Simulation summary

When Co2TeSeS2 [P21] (2 + 2 superlattice) is calculated with GGA-PBEsol, the ΔHf is -0.36 eV/atom. We ran GGA-PBEsol on intermetallic V2Fe [I4/mmm] and found that its a-axis length is 2.862 angstrom, its c lattice constant is 8.662 angstrom, its crystal density is 7.381 g/cc, its mean NN distance is 2.471 angstrom and its average nearest-neighbor distance around V (CN = 14) is 2.654 angstrom. When TiMoS2TeSe [P3m1] (1 + 1 superlattice) is calculated with r²SCAN+rVV10, the DOS near EF (about ±0.4 eV) is 0.342 states/eV per atom. We ran PET-OMat-S (machine-learned potential) on Ti4GeBCP [P-6m2] (superlattice with a 2 + 2 repeat) and found that its elastic stiffness c44 is 126.1 GPa, its polycrystalline Poisson's ratio ν (Hill average) is 0.234, its polycrystalline longitudinal elastic wave velocity vl is 7.549 km/s, its S-wave velocity of the polycrystalline material is 4.448 km/s and its ΘD (elastic) is 616.5 K. We ran HSE06+D3 on a 2D slab of ZrSeHI (2L, θ = 180°, Se atop H) (remark: doubtful) and found that its valence band maximum below the vacuum level is 3.26 eV. When V3Cr3Sn2 [R-3] (2 + 2 superlattice) is calculated with r²SCAN+rVV10, the volume is 14.0 Å³ per atom. When Lu3InC [Pm-3m] is calculated with r²SCAN, the ΔHf is -0.73 eV/atom. We ran LDA on ZrTiAl6 [I4mm] (1 + 1 superlattice) and found that its ΔHf is -0.49 eV/atom.